{"formula": "Bi3SbTe6", "sg": "R-3m", "case": "interstitial H, an ordered alloy", "xc": "r2SCAN+rVV10", "QTAIM charge of the H atom with the defect in the +1 charge state [e]": -0.09, "QTAIM charge of the H atom with the defect in the -1 charge state [e]": -0.33}